Zr$_2$TiSn$_2$Se$_{10}$ in C2/m, No. 12
functional: N12
calculated minimum direct energy gap: 0.349 eV

Fe$_2$Pt$_3$Al (010) in Cmmm, No. 65, 11.7 Å thick layer
functional: HSE06
remark: doubtful: it includes the strain energy of another functional's geometry
γ$_{surf}$: 1.96 J/m2

Ti$_4$IrCu (110) in P4/mmm, No. 123, 8.5 Å thick layer
functional: r²SCAN
density of electronic states g(E) within roughly 0.2 eV on either side of the Fermi level: 0.903 states/eV per atom

Pb$_3$TeO$_4$I$_2$ in C2, No. 5, neutral O-site vacancy, 30 atoms per supercell, pure elements as reference
functional: LDA
remark: doubtful: it includes the strain energy of another functional's geometry
formation energy E$_f$: 3.41 eV